DFT results

## Sc5ZrAu4 in P4/mmm
HISS results
calculated band gap: 0.00 eV

## CaZnPH in P63mc
HISS results
calculated band gap: 1.99 eV